Simulation summary

crystal & space group & functional & bulk modulus B [GPa] \\
\hline
RuMoSi$_{4}$C$_{6}$ & P3m1 & GGA-PBEsol & 221 \\
Pb$_{2}$MgSnTe$_{4}$ & P2/m & GGA-PBEsol & 46 \\
SrPb$_{2}$Te$_{3}$ & P-3m1 & HSE & 39 \\
NbVB$_{2}$ & Pmc2$_{1}$ & GGA-PBEsol & 279 \\
CaIrPd & Imma & PET-OMAD-S (machine-learned potential) & 137 \\
In2SSeTe & Cm & PET-OMat-S+D3(BJ) (machine-learned potential) & 25 \\
KNa$_{7}$Se$_{4}$ & P-43m & GGA-PBEsol & 24 \\
Al$_{2}$S$_{2}$Te & I4$_{1}$md & PET-OMAD-S (machine-learned potential) & 30 \\
Ta$_{3}$Pd$_{2}$ & I4/mmm & HSE & 211 \\
Ta$_{2}$W$_{3}$Mo$_{2}$ & R-3m & GGA-PBEsol & 280 \\
AgSbO2 & Pnma & r²SCAN & 19 \\
BaAsO$_{3}$ & Fm-3m & vdW-DF2 & 115 \\